Computed values

Compound & Symmetry & Case & Functional & Remark & Result \\
\hline
alpha-PbO₂-type polymorph of TiO₂ with 1 yttrium and 1 vanadium co-substituted for titanium in every 8 formula units & - & most stable configuration found, fully relaxed cell & r2SCAN+rVV10 & this method missed its lab check; functionals give different forms of the rutile cell; the α-PbO2-type cell is partly reconstructed; these methods wrongly put other TiO2 phases below rutile; the α-PbO2-type cell's phonons weren't tested & energy relative to rutile -74.2 meV per formula unit \\
first transition state (TS1) of aqueous Si–N bond cleavage by H2O, assisted by H₃PO₄, in the Si(NHSiH₃)F₂-NHSiH₃ cluster model of silicon nitride & - & 3 further explicit waters, etchant at 1 mol/L, associative path; at this point: Si-O forms & ωB97M-V/SMD//B3LYP-D4 & - & Wiberg bond order between the central Si and the leaving N 0.79; IAO charge on the central Si atom 1.91 e; partial charge on the leaving nitrogen from intrinsic atomic orbital analysis -1.18 e; Wiberg bond index (WBI) for the incipient Si–O bond 0.16 \\
F at the Σ3 symmetric tilt boundary with (112) boundary plane and [1-10] tilt axis in fcc Ir & - & Γ = 1/0.72 atoms/nm² & DFT (r2SCAN) & this method missed its lab check & minimum segregation energy over all sites, relative to a substitutional site in bulk Ir (negative if bound) -1.45 eV \\
the gas-phase reaction SiCl2(NCMe) → SiCl2 + MeCN & - & NCMe: acetonitrile & r2SCAN-D4//PBE0-D3(BJ) & not checked against measurements & DH_298 (bond dissociation enthalpy) 50.5 kJ/mol \\
a-InGaZnO (In:Ga:Zn = 1:3:6) & - & O atom (bonded to 1 Ga and 2 Zn at 1.83 to 2.13 Å), quenched structure 2, no defects & DFT (r2SCAN) & such values missed their lab check; a learned potential made the glass & ¹⁷O quadrupolar coupling constant C_Q 5.47 MHz; quadrupole asymmetry parameter η 0.41 \\
gaseous BCl(OH)⁻ & - & singlet, in loosely held pieces, anion of: chloro(hydroxo)boron & ωB97X-D3(BJ) & - & ZPVE 0.338 eV \\
Y-doped wurtzite Al₀.₈₃Sc₀.₁₇N with Y on 4.17% of cation sites & - & zero stress, single Al₃₈Sc₈Y₂N₄₈ SQS, homogeneous polarization switching via the nonpolar h-BN-like phase & r2SCAN+rVV10 & this method missed its lab check; real films switch at far lower fields & intrinsic coercive field for forward switching, from the steepest slope of the energy path 21.4 MV/cm; Ec (intrinsic, max. path slope, backward) 21.4 MV/cm \\
amorphous InGaZnO4 & - & In atom (neighbours O at 2.12, 2.15, 2.24 and 2.44 Å; nearest metal Ga at 2.96 Å; 2.63 Å from the defect) with the most spin in its sphere at an O vacancy holding one H (charge 0; as H on metal; the missing O was bonded to 1 Ga and 2 Zn; nearest metals Ga at 1.7 Å, Zn at 2.1 Å, In at 2.6 Å, Zn at 3.0 Å and Zn at 3.4 Å) & HSE06 on r2SCAN geometries & a learned potential made the glass; this form is never the stable one in HSE06 & s-like net spin within the atom's PAW radius 0.273 electrons; np↑ − np↓ within the atomic PAW sphere 0.068 electrons; spin-up minus spin-down d occupation in the atom's PAW sphere 0.000 electrons \\
rhombohedral lanthanum aluminate & R-3c & Cu-on-Al substitution (CuAl), energetically preferred configuration in each charge state & DD-r2SCAN & not checked against measurements & (0/-1) level relative to the valence band maximum 2.53 eV \\
gas-phase abstraction Ru(Me-amd)2(CO)2 + H → Ru(CH3NC(CH3)NCH2)(Me-amd)(CO)2 + H2 & - & Me-amd: N,N'-dimethylacetamidinate & ωB97M-V//ωB97X-D3(BJ) & this method missed its lab check on transition metals' reaction enthalpies & molar reaction enthalpy ΔrH at T = 298 K -77.4 kJ/mol; ΔrG(100 °C, 1 bar) -79.4 kJ/mol; ΔrG(200 °C, 1 bar) -81.1 kJ/mol; ΔrG(300 °C, 1 bar) -83.1 kJ/mol; ΔrG(400 °C, 1 bar) -85.3 kJ/mol \\
β-silicon nitride & P6₃/m & vacancy on the Si sublattice (VSi), charge -1, spin 1/2, about C1 symmetry, nucleus: N with 3 Si at 1.73 to 1.75 Å, 2.85 Å from the atom with the most spin & hybrid DFT (HSE06) & - & Np↑ − Np↓ in the atom's PAW sphere 0.015 electrons \\
a-InGaZnO (In:Ga:Zn = 3:1:2) & - & Zn atom (neighbours O at 1.93, 1.95 and 2.04 Å; H at 1.63 Å; nearest metal Zn at 2.88 Å; 1.63 Å from the defect) at an O vacancy holding one H (charge -1; as H on metal; the missing O was bonded to 2 In, 1 Ga and 1 Zn; nearest metals Zn at 1.9 Å, Ga at 2.0 Å, In at 2.1 Å, In at 2.4 Å and Ga at 3.4 Å) & LAK on r2SCAN geometries & such values missed their lab check; a learned potential made the glass; it may ionize in a larger cell; metals trap two of the electrons, and in HSE06 such forms are almost never as stable as charge +1 & ⁶⁷Zn C_Q 15.1 MHz; quadrupole asymmetry parameter η 0.41 \\
amorphous HfO₂ with 6.7 OH/nm² & - & reaction [C2H5O]* + HfI4 → I* + [C2H5O]HfI3 at a full inhibitor layer of ethanol (bound by EtOH + OH* → C2H5O* + H2O; 5.9 per nm²), less one molecule per cell,, 1.19 nm² supercell & optB88-vdW//r2SCAN+rVV10 & not checked against measurements; a lower path may exist; from a constrained structure, not a true saddle; one patch of a glass that a learned potential made; the top may be a constrained point on the way into the layer & transition-state energy relative to the separated reactants -0.23 eV \\
a-InGaZnO (In:Ga:Zn = 4:2:3) & - & Zn atom (bonded to 4 O; 3.68 Å from the defect) at an O vacancy holding one H (charge +1; as H on metal; the missing O was bonded to 1 In, 1 Ga and 1 Zn; nearest metals Ga at 1.9 Å, Zn at 2.3 Å, In at 2.6 Å, Zn at 3.0 Å and In at 3.5 Å) & DFT (r2SCAN) & such values missed their lab check; a learned potential made the glass & ⁶⁷Zn C_Q 28.2 MHz; quadrupole asymmetry parameter η 0.38 \\
the reaction Co(tmeda)(C2H5)Cl* → Co(tmeda)Cl* + C2H5* on Al/Co-terminated CoAl(110) & - & tmeda: tetramethylethylenediamine & harmonic transition-state theory on optB88-vdW//rev-vdW-DF2 & the same calculation in rev-vdW-DF2 missed its lab check on barriers; the program warned about an electronic state; a lower path, on which other bonds change too, may exist; no saddle, as the path falls straight to the products & decadic logarithm of the forward rate coefficient in s⁻¹ at 200 °C 10.5; decadic logarithm of the forward rate coefficient in s⁻¹ at 300 °C 11.0; decadic logarithm of the forward rate coefficient in s⁻¹ at 400 °C 11.4 \\
osmium & P6₃/mmc & freestanding NW (wire axis ∥ [2-1-10], D = 1.23 nm), longitudinal transport at 300 K, 23 atoms per period & PBEsol on rescaled r2SCAN geometries & not checked against measurements; functionals differ widely on its moments; its moments gain little, and may vanish with more k-points & ballistic conductance 21.1 G₀; ballistic electrical conductance divided by cross-section area 1.40 ×10¹⁵ S/m²; conductance per unit cross section relative to bulk in the ballistic limit 1.18; relative conductivity σ/σ_bulk (constant-τ approximation, same τ for both) 0.736 \\
gas-phase dissociation TaO(OMe) → TaO + OCH3 & - & - & r2SCAN-D4//ωB97X-D3(BJ) & not checked against measurements & bond strength (BDE, 0 K) 4.63 eV \\
CH3CH(CH2)CH3 adsorbed on Al-terminated RuAl(100) & - & - & rev-vdW-DF2 & - & d_min(C–Al), adsorbate C to surface Al 2.04 angstrom; C–C bond distance in the adsorbate 1.53 angstrom \\
gaseous BHMe & - & name: hydrido(methyl)boron & r2SCAN-D4//ωB97X-D3(BJ) & not checked against measurements & vertical IE 8.17 eV; adiabatic electron affinity Eea -0.18 eV; first VDE of the corresponding monoanion 0.08 eV \\
zinc-blende GaAs & F-43m & Si on Ga's site next to a vacancy of As, net spin 0 μB at charge 0 and 1 μB at charge -1 & hybrid DFT (HSE06) & the same atoms are lower as another defect; such values missed their lab check & Franck–Condon relaxation energy in charge state 0 after a vertical transition from charge state -1 0.34 eV; Franck–Condon relaxation energy in charge state -1 after a vertical transition from charge state 0 0.50 eV \\
Si₀.₅Ge₀.₅(100) (2×1) reconstruction with one H on each atom of the dimers & - & etch step (*Ge)(*GeH)(*Si)SiH + Cl2(g) → (*Ge)(*Si)SiHCl + *GeHCl (Cl2 breaking the Si-Ge dimer bond), Si site, starting bonds (Å): H 1.49, Si 2.36, Ge 2.40, Ge 2.45, cell 1.22 nm² & RPBE//r2SCAN+rVV10 & r2SCAN+rVV10 missed its lab check on barriers; a lower path may exist; one random arrangement of the alloy & barrier height measured from the adsorbed state 0.33 eV; transition-state energy relative to the separated reactants 0.43 eV; reverse activation barrier, Ea,rev 2.84 eV; highest overall barrier between any state and a later state on the energy profile 0.43 eV \\
unimolecular decomposition of WCl₅(OH₂)(g) to WCl₄(OH₂)(g) and Cl(g) & - & - & r2SCAN-D4//ωB97X-D3(BJ) & not checked against measurements & bond strength (BDE, 0 K) 2.89 eV \\
F-doped silicon oxide (SiOF) with 7 at.% F (amorphous Si₃₆F₈O₆₈ model) & - & reaction Si-F + HCl → Si-Cl + HF of one molecule with one Si-F bond, one 1.58 Å bond sampled as typical, leaving F initially bonded to 1 Si, attacked Si lying 1.58 Å from its F neighbour and 1.60, 1.60 and 1.63 Å from its three O neighbours & rev-vdW-DF2 on r2SCAN+rVV10 geometries & the same calculation in r2SCAN+rVV10 missed its lab check on reaction energies; the glass is a bond-switching model & E(reacted glass) + E(gas-phase by-product) − E(pristine glass) − E(gas-phase reactant) 0.58 eV \\
amorphous In-Ga-Zn oxide (In:Ga:Zn = 1:4:1) & - & Ga atom (neighbours O at 1.93, 1.95, 1.98 and 2.02 Å; H at 1.56 Å; nearest metal Ga at 3.01 Å; 1.56 Å from the defect) at interstitial H (charge -1; as H on metal; nearest metals Ga at 1.6 Å, Zn at 2.5 Å, Ga at 2.7 Å, In at 2.9 Å and In at 3.3 Å) & DFT (r2SCAN) & not checked against measurements; a learned potential made the glass; usually not the lowest form at this charge; without the cell's charged background, about 0.2 eV higher per unit of positive charge; with the core hole its sign may differ & Ga 1s XPS binding energy shift (initial-state approximation) referenced to the mean of all Ga sites in the defect-free film -0.19 eV; initial-state gallium 1s core-electron binding energy minus that of the same atom without the defect -0.76 eV \\
ZrGa2-type Al₂Ti & - & (101) top surface, in-plane current perpendicular to [10-1], single crystal, fully diffuse surfaces, setting with a < b & r2SCAN + a Boltzmann size-effect model & not checked against measurements; its bulk resistivity comes from a calculation that missed its lab check & resistivity at 295 K for a film thickness of 5 nm 42.2 μΩ-cm; resistivity at 295 K for a film thickness of 10 nm 29.6 μΩ-cm; resistivity at 295 K for a film thickness of 20 nm 22.9 μΩ-cm \\
Mg3Pd & P63cm & r2SCAN structure & LAK + Boltzmann transport with a constant mean free path & not checked against measurements & orbital magnetoresistance with the field perpendicular to the current (three-axis average, field × mean free path = 100 T nm) 11 %; orbital magnetoresistance with the field perpendicular to the current (three-axis average, field × mean free path = 1000 T nm) 160 %; longitudinal orbital magnetoresistance Δρ/ρ at Bℓ = 100 T nm, averaged over three axes 5.3 %; longitudinal orbital magnetoresistance Δρ/ρ at Bℓ = 1000 T nm, averaged over three axes 50 % \\
bare C54-phase TiSi₂(001) & - & adsorbed atomic H, surface coverage 0.64 nm⁻² & r2SCAN on r2SCAN+rVV10 geometries & the thin slab distorts; the surface is metastable, as it has a lower form & adsorbate-modified work function 3.79 eV \\
gaseous LuH3 & - & name: lutetium trihydride & CCSD(T)//ωB97X-D3(BJ) & not checked against measurements & vertical IE 9.69 eV; adiabatic ionization potential with rearrangement of the cation 7.53 eV; vertical EA 0.33 eV; adiabatic electron affinity Eea 0.86 eV; first VDE of the corresponding monoanion 1.01 eV \\
aqueous oxidation of the Ge-Ge bond of GeH3-GeH3 (a cluster model of germanium) by peracetic acid & - & one-step oxidation pathway at c_etchant = 1 M, model with 3 additional explicit H₂O & ωB97M-V/C-PCM//B3LYP-D4 & this method missed its lab check; B3LYP-D4 and ωB97M-V disagree, so the saddle may be misplaced; probably too high, as this functional overestimates saddles with a long O-O bond; ωB97M-V's barriers for Ge and SiGe are far above those from measured etch rates & ΔG‡ at 25 °C (maximum rise in G from the reactants or any prior minimum) 163.2 kJ/mol; log10(k_Eyring/s⁻¹) per bond at 25 °C with 1 mol/L etchant -15.8 \\
gaseous GaMe3(OH2) & - & name: aquatrimethylgallium & CCSD(T)//ωB97X-D3(BJ) & not checked against measurements & vertical IE 9.18 eV; AIE 8.00 eV \\
anatase-type TiO₂ with Ce occupying 1 of the Ti sites in 8 formula units & - & stress-free, space group Cmm2, the ideal anatase cell's axes a ≤ b & r2SCAN+rVV10 & this method missed its lab check; functionals give different space groups; the cell is polar, so this may be a frozen ferroelectric's response & soft phonon frequency for polarization along a 36 cm^-1; soft-mode wavenumber along b 33 cm^-1; frequency of the c-polarised soft phonon 234 cm^-1; fractional soft-mode contribution to ε_ion along a 0.75; soft-mode fraction of the ionic dielectric tensor component ε_ion,bb 0.19; Δε_soft/ε_ion along c 0.12 \\
Sc-doped wurtzite GaN with Sc on 33.3% of cation sites & - & zero stress, single Ga₃₂Sc₁₆N₄₈ SQS, homogeneous polarization switching via the nonpolar h-BN-like phase & DFT (r2SCAN) & - & Ps along c (ΔP/2) 116.6 μC/cm2 \\